Simulation summary

Crystal	Symmetry	System	Method	Remark	Result
orthorhombic ZnCu2Ca2	Immm, no. 71	at the lattice parameters of Ca2Ru2Zn	GGA-PBEsol	-	electronic density of states near the Fermi level (within about 0.2 eV) 0.634 states/eV per atom
NbNiSi3	Cmmm	+1.6% uniaxial strain along [001]	vdW-DF3-opt2	-	electronic density of states near the Fermi level (within about 0.2 eV) 0.496 states/eV per atom
CaYAg2Sn2	P-3m1	-	r2SCAN+D3(BJ)	-	electronic density of states near the Fermi level (within about 0.2 eV) 0.421 states/eV per atom
Ti	R-3m	-	r2SCAN+rVV10	-	electronic density of states near the Fermi level (within about 0.2 eV) 1.089 states/eV per atom; mean Fermi speed 2.940 10⁵ m/s
δ-TaN	-	at 5 gigapascals	r²SCAN	-	electronic density of states near the Fermi level (within about 0.2 eV) 0.392 states/eV per atom; mean Fermi speed 10.31 10⁵ m/s
orthorhombic ZnNiPt3	Cmcm, no. 63	without spin polarization	optPBE-vdW	-	electronic density of states near the Fermi level (within about 0.2 eV) 1.149 states/eV per atom
A15 V3Ir	Pm-3n	-	optB86b-vdW	doubtful	electronic density of states near the Fermi level (within about 0.2 eV) 0.742 states/eV per atom
rhombohedral ZnTi2N	R-3m, no. 166	-	OFR2	-	electronic density of states near the Fermi level (within about 0.2 eV) 0.646 states/eV per atom; mean Fermi speed 2.955 10⁵ m/s
rhombohedral GaCu3Ca2	R-3m, no. 166	-	BEEF-vdW	-	electronic density of states near the Fermi level (within about 0.2 eV) 0.545 states/eV per atom
Ge2Ga2S5	P-3m1	-	HSE	-	electronic density of states near the Fermi level (within about 0.2 eV) 0.051 states/eV per atom
cubic BiBa3O	Pm-3m, no. 221	-	SCAN	-	electronic density of states near the Fermi level (within about 0.2 eV) 0.517 states/eV per atom
rhombohedral Ga2Al4NiY	R-3m, no. 166	-	GGA-PBEsol	-	electronic density of states near the Fermi level (within about 0.2 eV) 0.417 states/eV per atom; G_VRH 41.66 GPa; Young's modulus (Voigt–Reuss–Hill average) 107.5 GPa; elastic tensor component C11 149.8 GPa; elastic tensor component C12 57.72 GPa; elastic tensor component C13 56.78 GPa
Fe4Co2SiGe	P-4m2	+6.75% shear strain between [001] and [100]	GGA-PBEsol	-	electronic density of states near the Fermi level (within about 0.2 eV) 0.438 states/eV per atom; spin polarization near the Fermi level 38.65 %; highest spin moment of any atom 2.633 Bohr magnetons; E_strain 22.95 meV atom⁻¹; tangential stress 10.05 GPa
TiSe2	P63mc	at 2 GPa	r2SCAN+D3(BJ)	doubtful: the average over energy may be far from the value at the Fermi level itself, and can even change the other way	electronic density of states near the Fermi level (within about 0.2 eV) 0.276 states/eV per atom
LuCuO3	R-3c	on the lattice of LaCuO3	MS-B86bl	-	electronic density of states near the Fermi level (within about 0.2 eV) 0.266 states/eV per atom
ε-TiO	-	under biaxial strain of -0.75% in the (0001) plane	GGA-PBEsol	doubtful: the average over energy may be far from the value at the Fermi level itself, and can even change the other way	electronic density of states near the Fermi level (within about 0.2 eV) 0.156 states/eV per atom